DFT (r2SCAN) gives NbMnFeGa (P-43m) a formation energy from the elements of -0.1 eV per atom. hybrid DFT (HSE06) gives Ti4AuTl3 (P4/mmm) a DOS near E_F (about ±0.2 eV) of 0.642 states/eV per atom. DFT (r2SCAN) gives HfNb3Si2Ge2 (Pm) a V/N of 16 A^3/atom. rVV10 gives Sr2Pd4As3Pb (P-4m2) (ε_biax = -2.25% in the (110) plane) a DOS near E_F (about ±0.2 eV) of 0.577 states/eV per atom and an avg. in-plane stress (+ = tension) of -2.014 GPa. hybrid DFT (HSE06) predicts that TiPtAl2 (P4/mmm) (remark: doubtful: it includes the strain energy of another functional's geometry) has a formation energy from the elements of -0.8 eV per atom. hybrid DFT (HSE06) gives NiPdIn2 (Pmm2) (remark: doubtful: it includes the strain energy of another functional's geometry) an energy relative to the ordered Pmmm structure of 1.500 meV/atom. B3LYP predicts that Hg2Cd4S3Se3 (P3m1) (under biaxial strain of +1.6% in the (0001) plane, other dimensions fixed) has a theoretical VBM–CBM gap of 1.2 eV. DFT (r2SCAN) predicts that CrNi2Al3 (P4/mmm) (+2% biaxial strain in the (001) plane) (remark: not the ground state) has a V/N of 13 A^3/atom.